First-principles data

compound, space group, system, method, remark, electron work function [eV]
Ca₂GaAl₂(010), No. 12, 6.7 Å film, HSE03, -, 3.4
Fe₂Ni₃Cu(110), No. 123, 10.5 Å film, HSE06, -, 4.2
KRhF₆(112̄0), No. 166, 7.5 Å film, TASK, -, 7.9
L12 USn₃(111), -, 5.2 Å film, PBEsol, not the ground state, 4.1
Sn2MnTe4, C2/m, "(110) surface, 11.7 Å film", HSE06, -, 4.9
WMnFeAl, F-43m, "(110) surface, 4.1 Å film", HSE06, doubtful, 4.8
Sc₃Pd₂Zn₃(101̄0), No. 189, 6.0 Å film, HSE06, -, 3.4
CoPt4Ni4, I4/mmm, "(100) surface, 7.9 Å film", r²SCAN, -, 4.6
CrP₄ (chromium tetraphosphide), No. 15, "(001) face, 10.6 Å film", PBEsol, -, 5.2
USb (uranium monoantimonide), No. 225, "(001) face, 9.1 Å film", rMS-RPBEl, -, 3.5
HfTiSe₃Te, No. 6, "sheet, 1 layer", r2SCAN+D3(BJ), doubtful, 5.1
PtAgCu₂(100), No. 139, 8.0 Å film, r2SCAN+SOC, -, 4.8
TaW₄Ir₅(110), No. 123, 7.8 Å film, optB88-vdW, -, 4.5
Y₂Pt₃Cu(101̄0), No. 194, 9.4 Å film, HISS, -, 3.4
Sc₅Pt₄Ga(110), No. 123, 7.0 Å film, r²SCAN, -, 3.8
PdGaAl, I4mm, "(100) surface, 5.0 Å film", r²SCAN, -, 4.7
NiBi₂(001), No. 205, 9.7 Å film, PBEsol, -, 3.9
Ti3Co5Al2, P4/mmm, "(110) surface, 4.1 Å film", PBEsol, -, 4.5
IrCu₃Al₆(112̄0), No. 156, 8.3 Å film, PBEsol, -, 4.7
RhNiCu2, C2/m, "(010) surface, 5.1 Å film", BLYP, -, 4.1
CuIn₃(110), No. 11, 3.5 Å film, r²SCAN, -, 4.1
IrAl6Si2, P-62m, "(10-10) surface, 11.5 Å film", PBEsol, doubtful, 3.8
NbCoAl(010), No. 62, 5.8 Å film, r²SCAN, -, 4.6
TaPt(001), No. 51, 10.0 Å film, r2SCAN+rVV10, -, 4.2
Hf₄NiSn(101), No. 124, 4.2 Å film, PBEsol, -, 4.1
Ti2Pd2Ag, -, "(100) film, about 15 Å thick (on the ordered crystal's own axes)", PBEsol, "doubtful: the cells may be in different spin or electronic states, so their differences needn't come from the stated change", 4.0
CrPd₂Au₆(010), No. 12, 7.9 Å film, r²SCAN, not the ground state, 4.9
PtNi₂Al₃(101̄0), No. 164, 10.8 Å film, TM, -, 4.6
Mg₂Ir₃Sb, -, "(10-10) film, about 8 Å thick (on the ordered crystal's own axes)", HSEsol, -, 4.3
Au₂Al(010), No. 36, 13.3 Å film, PBEsol, -, 4.7
Ti₂TaMo₆(010), No. 12, 19.8 Å film, r²SCAN, -, 4.7
YPtAg, -, "(010) film, about 14 Å thick (on the ordered crystal's own axes), with Nd for the outermost Y", r²SCAN, doubtful: the cell isn't fully relaxed, 2.0